## Mg2CdAs2 [P-4m2]
PBE results
enthalpy of formation: -0.36 eV per atom

## O3-type sodium chromium disulfide [#166]
r2SCAN results
lattice parameter a: 3.574 Å
cell parameter along the c axis: 19.28 Å
measured: a = 3.554 Å

## InAlSeTe, sheet
PBE results
remark: doubtful
ionization potential (IP): 4.97 eV

## ordered Al0.2Ga0.8P0.8Sb0.2 [#8]
PBEsol results
remark: doubtful: it includes the strain energy of another functional's geometry
energy of mixing ΔE_mix (reference states: Ga5P4Sb and Al5P4Sb, both in space group Imm2): -6.923 meV/atom

## manganese(II) oxide, (001)-oriented film, about 11 Å thick, with Co for the outermost Mn
PBE results
net spin moment: 1.86 μB per atom

## cesium dichloroiodide [#166]
HSE06@PBE results
calculated VBM–CBM gap: 3.30 eV

## carbon [#166]
GFN1-xTB (tight binding) results
remark: doubtful: the k-points may have missed a band edge, or a crossing of bands
calculated energy gap between occupied and unoccupied states: 0.080 eV

## magnesium oxide(110), 9.0 Å film
PBE+D3 results
calculated VBM–CBM gap: 2.05 eV
measured: bulk MgO (Fm-3m): band gap = 7.8 eV (direct)

## chalcopyrite copper indium telluride(110), 4.5 Å film
PBEsol results
remark: doubtful: it includes the strain energy of another functional's geometry
surface energy per unit area: 0.32 J/m²

## Co2Fe, (0001)-oriented film, about 12 Å thick ({111} on the underlying cubic axes)
PBE results
lattice parameter a: 2.514 Å
average nearest-neighbour interatomic distance: 2.486 Å
geometric thickness (center to center of the outermost atoms): 10.19 Å

## α-Sr2CrO4 [I4/mmm], (001) surface, 6.3 Å film
SevenNet-l3i5 (machine-learned potential) results
surface energy per unit area: 0.52 J/m²

## diindium pentatelluride, free-standing 2D crystal
AM05 results
EA: 3.72 eV

## Sn3PbTe4 [Pm-3m], Sb substituting for Te (next to 6 Sn), 1 in 16
PBE results
remark: doubtful
substitutional energy: 0.65 eV

## Ag2Sr(110) [#74], 10.3 Å film
AM05 results
remark: doubtful: it includes the strain energy of another functional's geometry
surface energy per unit area: 0.92 J/m²

## ordered Ge0.375Si0.625 [#8], neutral Ge vacancy (site 1 of 3), 32-atom cell, Ge-rich
SevenNet-0 (machine-learned potential) results
E_form: 1.86 eV

## BiSbSeTe2 [#160], Sn-on-Sb substitution, 14.3% Sn
PBE+D3(BJ) results
calculated energy gap between occupied and unoccupied states: 0.000 eV

## iron(III) oxide(10-11) [#167], 5.8 Å film
PBEsol results
average nearest-neighbour interatomic distance: 1.811 Å
height difference between the highest and lowest nuclei in the film: 5.407 Å
smallest interatomic separation: 1.764 Å

## Ni3CoSi8 [#123], Al-on-Ni substitution (site 1 of 2), 1 in 12
PBE results
average DOS within approximately ±0.4 eV of the Fermi level: 0.248 states/eV per atom

## Si2CN4(100) [#41], 11.1 Å film
optB88-vdW results
EA: 3.05 eV

## NiIBr [#160], free-standing 2D crystal, 2 layers
LDA results
remark: doubtful
workfunction: 4.93 eV

## 1T-tin diselenide [#164], free-standing 2D crystal, 2 layers
PBE+D3 results
ionization potential (IP): 5.93 eV

## ordered InSe0.5S0.5 [#31]
PET-OMat-S (machine-learned potential) results
enthalpy of formation: -0.50 eV per atom

## InSb3S3Te3, free-standing 2D crystal
revPBE results
calculated VBM–CBM gap: 0.68 eV

## wurtzite GaN [P63mc]
HSE06@PBE results
calculated VBM–CBM gap: 3.21 eV
measured: band gap = 3.3 eV (298 K)

## Nb3Te4(0001) [#176], 7.3 Å film
PBE results
surface energy per unit area: 0.78 J/m²

## ordered Ga0.5Al0.5N(11-20) [#156], 6.3 Å film
HSE06@PBE results
calculated VBM–CBM gap: 3.41 eV

## tetragonal zirconium dioxide(100), 10.8 Å film
SevenNet-0 (machine-learned potential) results
surface energy per unit area: 0.94 J/m²
measured: ZrO2 (tetragonal, P42/nmc): mean surface energy = 0.9 J/m² (powder, nanostructure, surface enthalpy, nanocrystalline, area from XRD crystallite size, oxide melt solution calorimetry)

## Si3Ge2C3(110) [#42], 9.5 Å film
PBE results
ionization potential (IP): 4.73 eV

## B2 MgAu(110) [#221], 9.2 Å film
PBE+D3(BJ) results
remark: doubtful: it includes the strain energy of another functional's geometry
surface energy per unit area: 1.36 J/m²

## MgAl2 [Cmcm], (100) surface, 4.2 Å film
LDA results
remark: doubtful: it includes the strain energy of another functional's geometry
surface energy per unit area: 1.05 J/m²

## NiFeSi4 [#166]
LDA results
enthalpy of formation: -0.41 eV per atom

## Hg2STe [R3m], Au substituting for Hg (next to 3 S and 1 Te), 1 in 14
PBE+D3(BJ) results
average DOS within approximately ±0.4 eV of the Fermi level: 0.158 states/eV per atom